Calculated properties

formula; space group; case; theory; remark; result
initially clean Rh(100) after adsorption of 3.5 Cl atoms per nm²; -; A = 1.15 nm² per surface cell; r²SCAN+rVV10; "from a provisional projection; its electronic state is in doubt"; "mean Cl-Rh ICOHP (added Cl bonded to 4 Rh) -1.49 eV; mean Cl-Rh bond order ICOBI (added Cl bonded to 4 Rh) 0.21"
titanium silicon carbide (Ti3SiC2); P6_3/mmc; Bi diffusion via vacancies, on the Si sublattice, in a pair with one Si vacancy; DFT-r2SCAN; -; "Bader charge of Bi (in the lowest state) -0.88 e; magnetic moment of Bi (in the lowest state) 0 μB; relaxation volume (in the lowest state) 10.3 Å³; shortest Bi-Ti distance (in the lowest state) 2.71 Å; shortest Bi-Si distance (in the lowest state) 3.10 Å"
HZO (HfZrO4); Pc; Y replacing Hf (Y_Hf), polar orthorhombic phase, Hf and Zr in alternate (001) planes, charge 0, spin 1/2, about C1 symmetry, nucleus: Zr with 7 O at 2.05 to 2.23 Å, 3.16 Å from the atom with the most spin; PBEsol on HSE06 geometries; "a lower, rearranged state exists; the defect's images may have set the spin's place"; "quadrupole coupling eQVzz/h of ⁹¹Zr 17.2 MHz; net spin on the atom (in its Voronoi cell) -0.005 electrons"
gas-phase dissociation ZrCl3(hmds)⁺ → ZrCl3 + hmds⁺ (rearranged); -; hmds: bis(trimethylsilyl)amido; ωB97M-V//ωB97X-D3(BJ); not checked against measurements; dissociation energy at 0 K 1.42 eV
gaseous SnCl(NMe2); -; name: chloro(dimethylamido)tin; binary-encounter-Bethe (BEB) theory on G0W0 levels//ωB97X-D3(BJ); not checked against measurements; "total electron-impact ionization cross section at 70 eV 16.5 Å²; total electron-impact ionization cross section at 100 eV 15.6 Å²; total electron-impact ionization cross section at 200 eV 12.0 Å²; total electron-impact ionization cross section at 500 eV 6.81 Å²; total electron-impact ionization cross section at 1000 eV 4.08 Å²"
adsorbed Ni(CO)4 on Al/Ni-terminated NiAl(110); -; -; detailed balance with unit sticking on r²SCAN+rVV10//rev-vdW-DF2; the same calculation in rev-vdW-DF2 missed its lab check on binding energies; "log10 of the desorption rate constant in s⁻¹ (200 °C) -4.8; log10 of the desorption rate constant in s⁻¹ (300 °C) -1.0; log10 of the desorption rate constant in s⁻¹ (400 °C) 1.6"
cubic gallium arsenide; -; N–Sn defect pair (N_As–Sn_Ga), charge 0, C3v symmetry, local vibrational mode: the 2nd highest of 2; DFT-r2SCAN; "less sure, as it changed much with one k-point; may lie within the host's longitudinal optical band"; isotope shift of the harmonic wavenumber (¹⁵N in place of ¹⁴N at the defect's N) -6.0 cm-1
sinoite (disilicon dinitride oxide); -; Be hopping between interstitial positions, path: the lowest for long-range travel along one line, charge +2; DFT-HSE06; "a rival form or path lies close; not checked against measurements"; "lowest principal value of the saddle's elastic dipole less the ground state's orientation average (positive if it expands the crystal) -23.8 eV; middle principal value of the saddle's elastic dipole less the ground state's orientation average (positive if it expands the crystal) -17.1 eV; highest principal value of the saddle's elastic dipole less the ground state's orientation average (positive if it expands the crystal) -8.0 eV"
m-HfO2(001) with 7.6 bridging OH nm⁻², after Br substitution of 3.8 OH nm⁻²; -; reaction OH(surface) + HBr(g) → Br(surface) + H2O(g), A = 1.05 nm² per surface cell; rev-vdW-DF2//r²SCAN+rVV10; not checked against measurements; mean reaction energy (from 1.9 per nm² up to this coverage) 0.03 eV
transition state for gas-phase oxidative addition of CH4 to Ir(CH2CHCH2)(CO)3 to give IrH(CH2CHCH2)(CH3)(CO)3; -; on the singlet potential energy surface; ωB97X-D3(BJ); -; "C-H distance (breaking bond) 1.47 Å; C-H Mayer bond order (breaking bond) 0.47; Ir-C distance (forming bond) 2.29 Å; Ir-C Mayer bond order (forming bond) 0.47; Ir-H distance (forming bond) 1.65 Å; Ir-H Mayer bond order (forming bond) 0.50"
α-quartz SiO2; P3221; Zr on Si's site next to interstitial F, in its lowest form at each charge; DFT-HSE06; "the supercell may bias an open shell's anisotropy; not checked against measurements"; "transition level above the valence band top at a hydrostatic volume change of -1.5% (0/-1) 1.859 eV; transition level above the valence band top at -2% biaxial strain in the (001) plane (0/-1) 2.072 eV; transition level above the valence band top at -1% strain under uniaxial stress along [100] in the most favourable orientation (0/-1) 1.854 eV"
a-GaZnO (Ga:Zn = 2:1); -; "Zn atom (neighbours O at 1.90, 1.94 and 1.99 Å; H at 1.73 Å; nearest metal Ga at 2.63 Å; 1.73 Å from the defect) at an O vacancy with one H 2.8 Å away (charge -1; as H on metal; the missing O was bonded to 2 Ga and 1 Zn; the metals nearest to the vacant site are Ga at 1.5 Å, Ga at 1.5 Å, Zn at 2.6 Å, Ga at 3.5 Å and Zn at 3.5 Å)"; DFT-r2SCAN; "not checked against measurements; a learned potential made the glass; metals trap two of the electrons; without the cell's charged background, about 0.2 eV higher per unit of positive charge; with the core hole its sign may differ"; "initial-state Zn 1s binding-energy shift (relative to its element's mean in the defect-free film) -0.25 eV; initial-state Zn 1s binding-energy shift (relative to the same atom without the defect) -0.30 eV"
anatase TiO2; I41/amd; F on O's site next to N on O's site, charge +1, spin 1/2, about Cs symmetry; DFT-HSE06; this charge is never the stable one; "net spin on all the F atoms 0.00 electrons; net spin on all the N atoms 0.86 electrons; net spin on all the O atoms 0.18 electrons; net spin on all the Ti atoms -0.04 electrons"
vacancy-compensated Sc-doped Hf0.25Zr0.75O2 (monoclinic, P21/c) with 6.25% Sc on cation sites and 1.56% vacancies on O sites; -; zero pressure, one Zr23Hf7Sc2O63 SQS; DFT-r2SCAN; not checked against measurements; energy relative to the polar Pca21 phase -53.6 meV per formula unit
amorphous In-Ga-Zn-O (In:Ga:Zn = 1:1:4); -; O atom (bonded to 1 In, 1 Ga and 1 Zn at 1.88 to 2.16 Å), undefected host, quenched structure no. 6; LAK on r²SCAN geometries; "such values missed their lab check; a learned potential made the glass"; quadrupole coupling C_Q of ¹⁷O 2.69 MHz
α-phase Al2O3(0001) surface after hydroxylation, with an areal density of bridging OH of 15.3 nm⁻²; -; reaction Ni(CO)4 → Ni(CO)3* + CO (neutral ligand's displacement), lateral cell area of 1.37 nm²; transition-state theory on r²SCAN+rVV10; not checked against measurements; "log10 of the rate of crossing the barrier in s⁻¹ (from the gas at 1 Torr, per free site, 100 °C) -6.4; log10 of the rate of crossing the barrier in s⁻¹ (from the gas at 1 Torr, per free site, 200 °C) -4.5; log10 of the rate of crossing the barrier in s⁻¹ (from the gas at 1 Torr, per free site, 300 °C) -3.1; log10 of the rate of crossing the barrier in s⁻¹ (from the gas at 1 Torr, per free site, 400 °C) -2.2; log10 of the rate constant of crossing the barrier in s⁻¹ (from the adsorbed state, 100 °C) -0.7; log10 of the rate constant of crossing the barrier in s⁻¹ (from the adsorbed state, 200 °C) 2.4"
amorphous Ga-Zn oxide (Ga:Zn = 1:2); -; "O atom (neighbours Zn at 1.90 Å (which has 4 O), Zn at 1.96 Å (4 O), Zn at 2.01 Å (3 O), Zn at 2.06 Å (5 O); 3.57 Å from the defect) at an O vacancy holding one H (charge -1; as H on metal; the missing O was bonded to 1 Ga and 3 Zn; nearest metals Zn at 1.8 Å, Zn at 1.9 Å, Zn at 1.9 Å, Ga at 2.3 Å and Zn at 3.2 Å)"; HSE06 ΔSCF on r²SCAN geometries; "not checked against measurements; a learned potential made the glass; metals trap two of the electrons, and in HSE06 such forms are almost never as stable as charge +1; without the cell's charged background, about 0.2 eV higher per unit of positive charge"; core-level O 1s binding-energy shift (relative to its element's mean in the defect-free film) -0.93 eV
Ge(110), with one H on each top Ge atom; -; etch step (*Ge)(*GeH)2Ge• + NF3(g) → (*Ge)(*GeH)2GeF + NF2(g) (the dangling bond taking F from NF3), 1.36 nm² cell; transition-state theory on HSE06-D3(BJ)//r²SCAN+rVV10; "this method missed its lab check on barriers; semilocal DFT tends to lower or remove radicals' barriers"; "log10 of the rate of crossing the barrier in s⁻¹ (from the gas at 1 Torr, per free site, 25 °C) -0.4; log10 of the rate of crossing the barrier in s⁻¹ (from the gas at 1 Torr, per free site, 250 °C) 1.1; log10 of the rate of crossing the barrier in s⁻¹ (from the gas at 1 Torr, per free site, 600 °C) 2.1; log10 of the rate constant of crossing the barrier in s⁻¹ (from the adsorbed state, 25 °C) 8.3"
a-InGaO (In:Ga = 2:1); -; In atom (bonded to 6 O at 2.13 to 2.38 Å), undefected host, quenched structure no. 3; LAK on r²SCAN geometries; "such values missed their lab check, which had only other elements; a learned potential made the glass"; quadrupole coupling C_Q of ¹¹⁵In -93 MHz
H transfer to the surface (N(CH3)2* → CH3NCH2* + H*) on the Si-terminated NbSi2(10-12) slab with a preadsorbed C layer of 5.9 atoms nm⁻²; -; lateral cell area: 1.53 nm²; rev-vdW-DF2; "this method missed its lab check on clean surfaces' barriers; the layer has a lower arrangement that the search missed; the surface itself rearranges; counts from the reactant's rearranged layer; the top may be too high, as its layer is in a higher form than the reactant's; the search may have missed a lower arrangement of the layer; the layer is metastable; a lower path, on which other bonds change too, may exist; the barrier may be too low, as DFT didn't follow the whole path"; energy of the transition state less that on the clean surface, both relative to the gas 0.70 eV
dimerized Si(100)-(2×1) slab with one Si–NH2 and one Si–H bond per dimer (all Si–NH2 on the same side of the row); -; "band of the C-H stretch of CH2 bonded to C and N (the lower in wavenumber of 2 such; 3 modes per cell) at the reacting site after the step N-H* + Hf(NEtMe)4 → N-Hf(NEtMe)3* + HNEtMe, A_cell = 1.2 nm²"; r²SCAN+rVV10; "not checked against measurements; the product may have lower forms"; infrared intensity (per cell, field normal to the surface) 49 km/mol
zinc-blende GaP; F-43m; Ir on Ga's site, net spin 3 μB at charge -1 and 2 μB at charge -2; DD-r²SCAN; "the spin is unsure; from an extrapolated curve; such barriers missed their lab check, and real ones can be far lower"; classical capture barrier from the configuration-coordinate curves (electron capture at charge -1) 0.11 eV
tantalum hemicarbide (Ta2C); P-3m1; La dissolved, chemical-potential range limited by precipitation of the pure elements or by vacancies forming spontaneously, without other compounds as competing phases; optB86b-vdW on r²SCAN geometries; the same calculation in r2SCAN missed its lab check; "equilibrium activation energy of diffusion by Ta vacancies, from its most stable site (Ta-rich) 7.50 eV; equilibrium activation energy of diffusion by Ta vacancies, from its most stable site (C-rich) 6.51 eV"
gaseous TiS; -; name: titanium monosulfide; G0W0@ωB97X-D3(BJ)//ωB97X-D3(BJ); not checked against measurements; "binding energy of occupied level 1 (counted from the highest, with levels of like energy grouped) 7.3 eV; binding energy of occupied level 2 (counted from the highest, with levels of like energy grouped) 8.1 eV; binding energy of occupied level 3 (counted from the highest, with levels of like energy grouped) 8.8 eV; binding energy of occupied level 4 (counted from the highest, with levels of like energy grouped) 8.8 eV; binding energy of occupied level 5 (counted from the highest, with levels of like energy grouped) 9.4 eV; binding energy of occupied level 6 (counted from the highest, with levels of like energy grouped) 9.5 eV"